{"formula": "ordered In0.5Al0.5N", "sg": "R3m", "case": "biaxially strained by +1.6% in the (10-10) plane, cell otherwise fixed", "xc": "evGW0@r2SCAN", "calculated minimum vertical band gap [eV]": 1.688, "measured": "In0.5Al0.5N (alloy, wurtzite, P63mc): optical gap 2.56 eV (film, sputtered on sapphire, degenerate n-type 10^20-10^21 cm-3, Burstein-Moss shifted)"}
{"formula": "CdAlSbTe", "sg": "R3m", "case": "on the lattice of CdAlBiTe", "xc": "mBEEF", "calculated minimum vertical band gap [eV]": 1.201}
{"formula": "TiAs2O6F2", "sg": "P-3", "case": "keeping the TiP2O6F2 lattice", "xc": "HISS", "calculated minimum vertical band gap [eV]": 6.122}
{"formula": "Ga5AlP6", "sg": "P31m", "case": "keeping the Ga5AlAs6 lattice", "xc": "HSE", "calculated minimum vertical band gap [eV]": 1.852}
{"formula": "Mg2GeO4", "sg": "Fddd", "xc": "vdW-DF-cx", "calculated minimum vertical band gap [eV]": 3.328, "measured": "Mg2GeO4 (spinel, Fd-3m): optical gap 5.1 eV (film, spectroscopic ellipsometry)"}
{"formula": "Al3As2Sb", "sg": "Imm2", "case": "biaxially strained by +4.5% in the (010) plane, cell otherwise fixed", "xc": "PBEsol+D3", "calculated minimum vertical band gap [eV]": 0.831}
{"formula": "KNaPH", "sg": "P3m1", "xc": "WC", "calculated minimum vertical band gap [eV]": 1.377}
{"formula": "CaMgPt2O6", "sg": "R3", "xc": "HSE", "calculated minimum vertical band gap [eV]": 2.514}
{"formula": "Ga3AlP3As", "sg": "Amm2", "xc": "DFT-LDA", "calculated minimum vertical band gap [eV]": 1.228}
{"formula": "In5GaAl2O12", "sg": "P1", "case": "(100)-plane biaxial strain: +3%", "xc": "DD-r2SCANH", "calculated minimum vertical band gap [eV]": 4.482}
{"formula": "BaPtWO6", "sg": "P312", "xc": "r2SCAN0+SOC", "calculated minimum vertical band gap [eV]": 4.128}
{"formula": "wurtzite BeS", "xc": "DFT-LDA", "calculated minimum vertical band gap [eV]": 4.997}